DFT results

HSE06 on r2SCAN+rVV10 geometries run on polar orthorhombic ZrO2 (space group 29) with cation-site Ca at 3.12% and compensating O vacancies on 1.56% of the O sublattice, (001) film at -1% biaxial strain, one quasi-random Zr31CaO63 cell, uniform polarization reversal with the polar and spacer layers swapping roles finished: calculated VBM–CBM gap (at the transition state) = 5.28 eV
DLPNO-CCSD(T)/CBS//B3LYP-D4 plus ωB97M-V/SMD solvation run on the aqueous cleavage of the B-O bond of B(OH)2-OSi(OH)3 (a cluster model of borosilicate glass) by acid hydrolysis with H3O⁺, 3 further explicit waters, etchant at 1 mol/L, associative path (remark: this method missed its lab check; in ωB97M-V/SMD it lies below a neighboring minimum, so is no barrier from that side; probably too high, as the hydronium must stay beside the bond) finished: G_rel of the 2nd TS (H transfer, 25 °C, reference: reactants at infinite separation) = 67.4 kJ mol⁻¹
ωB97M-V/SMD//B3LYP-D4 run on aqueous cleavage of the Si-O bond of Si(OH)-O at a corner of the prism Si6O9, on the edge between its two triangles, whose other corners bear H (a cluster model of SiO2) by HF2⁻, 3 further explicit waters, etchant at 1 mol/L, associative path (remark: this method missed its lab check) finished: electronic energy of the reactant complex relative to the isolated reactants = -49.2 kJ mol⁻¹, electronic energy of the first transition state (Si-F bond formation) relative to the separated reactants = -31.8 kJ mol⁻¹, relative electronic energy of the first intermediate (adduct, separated reactants = 0) = -49.3 kJ mol⁻¹, electronic energy of the second transition state relative to the separated reactants (Si-F forms and H transfer) = -19.2 kJ/mol, INT2 (adduct) electronic energy relative to infinitely separated reactants = -33.0 kJ mol⁻¹, relative electronic energy of TS3 (Si–O scission with H transfer, separated reactants = 0) = -32.0 kJ mol⁻¹
RPBE run on single Co adatom on uncoated TiC(100), unreacted with the surface (remark: the same calculation in r2SCAN+rVV10 missed its lab check) finished: atomic binding energy to the surface, referenced to the atom in vacuum (positive if bound) = 2.57 eV
RPBE on rescaled r2SCAN geometries run on Cu (Fm-3m), Ru-C pair (Ru on Cu's site and interstitial C), 108-site supercell, 3.10 Å apart, sharing 3 host neighbours, C beside 6 Cu (remark: not checked against measurements; may not be converged with the k-mesh) finished: binding energy E_b (positive values indicate an attractive interaction) = -0.041 eV
ωB97X-D3(BJ) run on gas-phase proton-transfer reaction MoOCl4 + H2O2 → MoO(OOH)Cl3 + HCl finished: ΔS‡ (298 K, 1 bar, singlet path, vs. separated reactants) = -165.4 J/(mol K), ΔE_ZPE (singlet TS minus separated reactants) = -8.0 kJ mol⁻¹
RPBE//rev-vdW-DF2 run on IrO3 on the (111) surface of iridium (remark: the same calculation in rev-vdW-DF2 missed its lab check on binding energies) finished: free energy of adsorption with harmonic vibrational contributions at 200 °C and 10 Pa = -0.52 eV, free energy of adsorption with harmonic vibrational contributions at 300 °C and 10 Pa = -0.24 eV, free energy of adsorption with harmonic vibrational contributions at 400 °C and 10 Pa = 0.04 eV
vdW-DF2 run on WCl6 adsorbed on a bare TiN(100) slab, coverage 0.86 per nm², reacted: split into WCl4 (on N and Ti) and 2 × Cl (on Ti), 2 W-Cl bonds opened (remark: the same calculation in r2SCAN+rVV10 missed its lab check; other products may be lower) finished: energy of reactive adsorption from the gas phase, negative for exothermic adsorption = -5.72 eV
harmonic transition-state theory on RPBE//rev-vdW-DF2 run on elementary step SiHF2* → SiF2* + H* on the Si-terminated (011) surface of MnP-type RhSi (axes b < a < c) finished: base-10 logarithm of the forward reaction rate constant in s⁻¹ at 200 °C = 11.0, base-10 logarithm of the forward reaction rate constant in s⁻¹ at 300 °C = 11.4, base-10 logarithm of the forward reaction rate constant in s⁻¹ at 400 °C = 11.7, log₁₀(k_−1/s⁻¹), reverse step, per site with θ = 1 for each reacting adsorbate, T = 300 °C = 9.2
r2SCAN-D4//ωB97X-D3(BJ) run on Re(OH)3 → Re(OH)2 + OH (gas phase) (remark: not checked against measurements; includes a large, rough spin-orbit shift; a ground state's spin is unsure) finished: bond dissociation energy (BDE) at 0 K = 4.37 eV
rev-vdW-DF2 run on (2×1)-reconstructed Si(100) surface with each dimer capped by one OH and one H and all OH on the same side of the row, band of the symmetric C-H stretch of CH3 bonded to Si (3 modes per cell) at the reacting site after the step O-H* + SiMe3(NMe2) → O-SiMe3* + HNMe2, 1.2 nm² cell (remark: the product may have lower forms) finished: intensity-weighted average harmonic wavenumber = 2929 1/cm
r2SCAN with spin–orbit coupling + Boltzmann transport with a constant relaxation time run on LiSnS2 (R-3m, #166), r2SCAN structure (remark: the same calculation in r2SCAN missed its lab check on Hall coefficients for a constant mean free path; the lattice has imaginary phonons at 295 K in one or more functionals; the mean Hall coefficient's sign depends on the scattering that is assumed) finished: ordinary R_H at 295 K (H ∥ a, low-field limit, negative if electron-like) = 0.975 ×10⁻¹⁰ m³/C, low-field ordinary R_H (295 K, H ∥ c) = -3.61 ×10⁻¹⁰ m³/C, low-field ordinary Hall constant at 295 K, averaged over field directions (positive if hole-like) = -0.554 ×10⁻¹⁰ m³/C
PBE0-D3(BJ) on r2SCAN+rVV10 geometries run on vitreous Al2SiO5, reaction Al-O + H2O → Al-OH + H-O of one molecule with one Al-O bond, at one 1.81 Å bond picked as typical, with the attacked Al bonded to 4 O, and the leaving O to 3 Al at angles of 110° and 115° to the bond (remark: a learned potential made the glass; the attacked bond doesn't fully break) finished: calculated HOMO–LUMO gap of the transition-state cell at Γ = 6.45 eV, calculated Γ-point band gap of the product supercell = 6.66 eV
BEEF-vdW on rescaled rev-vdW-DF2 geometries run on N_Nb defect 2.2 Å below the Nb(110) surface, N relaxes off the site (remark: the same calculation in rev-vdW-DF2 missed its lab check on pure metals; metastable, as a structure with a displaced host atom lies over 1 eV lower) finished: substitution energy E_sub with NH3 gas minus 3/2 H2 as the N reservoir and solid Nb as the Nb reservoir = 1.24 eV, segregation energy E_seg with respect to the same type of site at a depth of 4.6 Å (negative if this site is favoured) = 0.23 eV
r2SCAN-D4/SMD//B3LYP-D4 run on B-O bond cleavage in [BF2(OH)-OH]⁻ by HF in aqueous solution, 3 further explicit waters, etchant at 1 mol/L, dissociative path (remark: this method missed its lab check) finished: free energy of the pre-reaction complex with respect to the isolated reactants at 25 °C = -1.4 kJ mol⁻¹, intermediate-state free energy ΔG measured from the separate reactants at 25 °C (bond ruptured, nothing bound in its place) = 46.9 kJ mol⁻¹, product-complex free energy at 25 °C, referenced to the free reactants = -15.6 kJ mol⁻¹
LAK on r2SCAN geometries run on amorphous indium gallium zinc oxide with an atomic ratio of In:Ga:Zn = 1:3:2, O atom (neighbours Ga at 1.89 Å (which has 3 O), Ga at 1.91 Å (4 O), Zn at 2.07 Å (4 O), In at 2.48 Å (6 O); 3.22 Å from the defect) at an O vacancy (charge +1; the missing O was bonded to 2 Ga and 1 Zn; nearest metals Ga at 1.7 Å, Zn at 2.9 Å, Ga at 3.0 Å, Ga at 3.1 Å and Ga at 3.3 Å) (remark: a learned potential made the glass; this form is never the stable one in HSE06) finished: spin-up minus spin-down s-electron count in the atomic PAW sphere = 0.006 electrons, p component of the local spin magnetization in the PAW sphere = 0.049 electrons
rev-vdW-DF2 run on decomposition of surface-bound PH2 to surface-bound PH and hydrogen adatom on Co(0001) (remark: not checked against measurements) finished: reaction energy relative to isolated adsorbed species, without coadsorbate interactions = -0.49 eV
HSE run on InGaZnO4 (P2/m), W on In's site next to a vacancy of Zn, with its cations ordered, in its lowest form at each charge (remark: the supercell may bias an open shell's anisotropy; not checked against measurements) finished: lowest eigenvalue of the elastic dipole tensor in charge state 0 (positive for lattice expansion) = -6.2 eV, intermediate principal elastic dipole component, charge 0 (sign convention: positive = expansive) = -4.1 eV, largest principal value of the elastic dipole tensor in charge state 0 (positive for lattice expansion) = 1.1 eV
HSE06 ΔSCF on r2SCAN+rVV10 geometries run on hydroxylated monoclinic ZrO2 (-111) facet with 4.5 μ-OH groups per nm², F atom (bonded to Zr of the surface; accepting an H bond from O; one of 2 alike) of reacted ClF3 (split into ClF (on O) and 2 × F (on Zr)), coverage 0.75 per nm² (remark: its lab check passed, but had no case like this; other products may be lower) finished: F 1s core-level binding energy (CLBE, from the surface's pre-adsorption vacuum level, aligned to one measured peak) = 688.53 eV
LAK ΔSCF on r2SCAN geometries run on amorphous indium gallium zinc oxide with an atomic ratio of In:Ga:Zn = 3:1:2, O atom (of a hydroxyl; neighbours In at 2.27 Å (which has 6 O), In at 2.30 Å (5 O), In at 2.32 Å (6 O); H at 0.977 Å; 0.98 Å from the defect) at interstitial H (charge -1; as a hydroxyl; nearest metals In at 2.3 Å, In at 2.4 Å, In at 2.4 Å, In at 2.8 Å and In at 2.9 Å) (remark: a learned potential made the glass; it may ionize in a larger cell; metals trap two of the electrons, and in HSE06 such forms are almost never as stable as charge +1; without the cell's charged background, about 0.2 eV higher per unit of positive charge) finished: ΔBE(O 1s) relative to the O mean in the defect-free film = 1.54 eV
binary-encounter-Bethe (BEB) theory on Hartree-Fock orbitals with an ωB97M-V threshold run on gaseous MoO2Cl(NH2), name: amidochlorodioxomolybdenum (remark: not checked against measurements; Hartree-Fock's electronic state may differ from DFT's) finished: Maxwellian electron-impact ionization rate coefficient at T_e = 2 eV = 1.1e-16 m³/s, Maxwellian electron-impact ionization rate coefficient at T_e = 3 eV = 1.2e-15 m³/s, Maxwellian electron-impact ionization rate coefficient at T_e = 5 eV = 1e-14 m³/s, Maxwellian electron-impact ionization rate coefficient at T_e = 10 eV = 6.4e-14 m³/s
r2SCAN-D4//ωB97X-D3(BJ) run on gas-phase reaction e + RhCl2(OH) → OH⁺ + RhCl2 + 2e (remark: not checked against measurements; a ground state's spin is unsure) finished: minimum energy thermochemically required for the reaction at 0 K = 15.43 eV
r2SCAN with semicore states run on amorphous indium gallium zinc oxide with an atomic ratio of In:Ga:Zn = 3:2:1, In atom (bonded to 6 O at 2.11 to 2.34 Å), defect-free, quenched sample 1 (remark: such values missed their lab check, which had only other elements; a learned potential made the glass) finished: C_Q(¹¹⁵In) = -77 MHz
r2SCAN+rVV10 run on bare cubic TaN(100), distorted, butylphosphonic acid adsorbed, 1.54 nm² cell (remark: a structure isn't fully relaxed; the adsorbed molecule has all but reacted; the ideal slab's distortion is peculiar to this cell) finished: Δμ_z of the cell on adsorption, with z along the outward normal and positive meaning positive end outward = 0.50 e Å, work-function shift on adsorption = -0.63 eV, ΔZPE for adsorption = 0.07 eV, adsorption entropy ΔS_ads at 250 °C and 1 bar, harmonic approximation = -240 J/(mol K)
RPBE//rev-vdW-DF2 run on H loss from cyclo[CH2CH2CH2CH2CHCH]* to the surface, giving cyclo[CH2CH2CH2CHCHCH]* + H*, on Ru(10-11) (remark: not checked against measurements) finished: reaction energy relative to isolated adsorbed species, without coadsorbate interactions = -0.08 eV
r²SCAN run on amorphous indium gallium zinc oxide with an atomic ratio of In:Ga:Zn = 2:1:1, Ga atom (bonded to 4 O; 3.64 Å from the defect) at interstitial H (charge +1; as a hydroxyl; nearest metals In at 2.7 Å, In at 2.7 Å, In at 2.8 Å, In at 3.2 Å and Ga at 3.4 Å) (remark: such values missed their lab check; a learned potential made the glass) finished: ⁷¹Ga quadrupole coupling C_Q (eQV_zz/h) = -9.6 MHz, electric field gradient asymmetry parameter = 0.60
transition-state theory with Eckart tunneling on ωB97M-V//ωB97X-D3(BJ) run on gas-phase reaction HfCpCl3 + Si(OH)2(OSiH3)2 → Hf(OSi(OH)(OSiH3)2)CpCl2 + HCl, second reactant: a molecular model of a geminal silanol; surface modeled: silica (remark: not checked against measurements; overstated, as the saddle lies below the reactants) finished: log₁₀ of the second-order rate constant (cm³ molecule⁻¹ s⁻¹) in the infinite-pressure limit at 100 °C = -17.0, log₁₀ of the second-order rate constant (cm³ molecule⁻¹ s⁻¹) in the infinite-pressure limit at 200 °C = -17.2, log₁₀ of the second-order rate constant (cm³ molecule⁻¹ s⁻¹) in the infinite-pressure limit at 300 °C = -17.3, log₁₀ of the second-order rate constant (cm³ molecule⁻¹ s⁻¹) in the infinite-pressure limit at 400 °C = -17.3
r2SCAN-D4//ωB97X-D3(BJ) run on gaseous LiF, name: lithium fluoride (remark: not checked against measurements) finished: vertical ionization potential = 11.47 eV, adiabatic ionization potential = 10.88 eV, vertical first electron affinity = 0.37 eV, negative-ion vertical detachment energy = 0.41 eV
PBE0-D3(BJ) on r2SCAN+rVV10 geometries run on amorphous SiCN:H dielectric whose H atomic fraction is 39% (represented by Si36N22C28H54), reaction Si-CH3 + NH3 → Si-NH2 + CH4 of one molecule with one Si-CH3 bond, at one 1.87 Å bond picked as typical, with the attacked Si bonded to 1 N and 3 C, and the leaving C to 3 H and 1 Si at angles of 105°, 113° and 116° to the bond (remark: barely checked against measurements; the glass is a bond-switching model; probably about 0.2 eV too low, to judge by coupled cluster on molecules) finished: transition state energy E_TS (referenced to the free gas and pristine glass) = 2.21 eV, reaction barrier measured from the molecule's most stable state beside the bond = 0.88 eV
RPBE//rev-vdW-DF2 run on the reaction CoCp(CO)2* → Co(cyclo[CCHCHCHCH])(CO)2* + H* on Si-terminated CoSi2(111) precovered with 16.1 Si per nm², 1.49 nm² cell (remark: the barrier may be too high, as the path starts above the reactants' lowest state; the barrier may be too low, as DFT didn't follow the whole path; the reactant is unbound in this method, so this means little) finished: forward barrier E_a,fwd, referenced to the adsorbed reactant = 0.94 eV
ωB97M-V//ωB97X-D3(BJ) run on gas-phase dissociative electron attachment e⁻ + Se(NH2)(OiPr) → Se(NH2) + OiPr⁻ (remark: not checked against measurements) finished: minimum energy thermochemically required for the reaction at 0 K = 0.53 eV
r2SCAN+rVV10 run on one Cu atom on free-standing pristine monolayer h-BN, at 4% biaxial tension, where it lands finished: Q_B(Cu) = 0.01 e, Hirshfeld magnetic moment of Cu = 0.82 μB, net spin magnetization = 1 μB, shortest Cu-N distance = 2.06 Å